At the r²SCAN level, CrSiV₆ (Pm3̄, No. 200) shows a rigidity modulus of 103 GPa and a tensile modulus of 262 GPa.